CrRh2 (space group Pnma) was studied in PBEsol, where its lowest optical phonon at the zone centre (negative if imaginary) equals 114.7 cm⁻¹.
Within MACE-MPA-0 (machine-learned potential), CdMgTiSe4 (space group No. 82) is found to have a lowest optical phonon at the zone centre (negative if imaginary) of 50.75 cm⁻¹.
Within SevenNet-l3i5 (machine-learned potential), potassium hexachlororuthenate(IV) (space group No. 164) (remark: doubtful: it relaxed to a cell whose proportions differ from the given one's by over 8%) is found to have a lowest optical phonon at the zone centre (negative if imaginary) of 21.16 cm⁻¹.
Within LDA, Co2PtMn (space group Pmmm) (remark: not the ground state; doubtful) is found to have a lowest optical phonon at the zone centre (negative if imaginary) of 138.7 cm⁻¹.
zinc indium selenide (space group No. 111) was studied in r2SCAN, where its lowest optical phonon at the zone centre (negative if imaginary) equals 55.60 cm⁻¹.
cooperite (platinum(II) sulfide) was studied in LDA, where its lowest optical phonon at the zone centre (negative if imaginary) equals 103.0 cm⁻¹.
Within PET-OMAD-S (machine-learned potential), BeZn2SSe2 (space group No. 44) is found to have a lowest optical phonon at the zone centre (negative if imaginary) of 66.64 cm⁻¹.
Mg2GaAl2 (space group No. 10) was studied in PET-MAD-S 1.6 (machine-learned potential), where its lowest optical phonon at the zone centre (negative if imaginary) equals 58.39 cm⁻¹.
Hf2Zr4CoSn2 (space group No. 38) was studied in r2SCAN, where its lowest optical phonon at the zone centre (negative if imaginary) equals 75.42 cm⁻¹.
Cr2FeGaN (space group No. 123) was studied in r2SCAN (remark: doubtful), where its lowest optical phonon at the zone centre (negative if imaginary) equals 146.9 cm⁻¹.
Within SevenNet-l3i5 (machine-learned potential), BaSr4Ca4 (space group No. 139) is found to have a lowest optical phonon at the zone centre (negative if imaginary) of 54.94 cm⁻¹.
Within CHGNet 0.3.0 (machine-learned potential), BaHfV2O8 (space group P-3m1) is found to have a lowest optical phonon at the zone centre (negative if imaginary) of 30.70 cm⁻¹.
Zr4Ni5Au3Sn4 (space group P-43m) was studied in PBEsol, where its lowest optical phonon at the zone centre (negative if imaginary) equals -54.41 cm⁻¹.
Within PBEsol, U2IrC2 (space group No. 139) is found to have a lowest optical phonon at the zone centre (negative if imaginary) of 98.09 cm⁻¹.
Within rVV10, C10H16N4O4 (space group P21/c) is found to have a lowest optical phonon at the zone centre (negative if imaginary) of 22.89 cm⁻¹.
FePtAl (space group P63/mmc) was studied in PBEsol, where its lowest optical phonon at the zone centre (negative if imaginary) equals -58.95 cm⁻¹.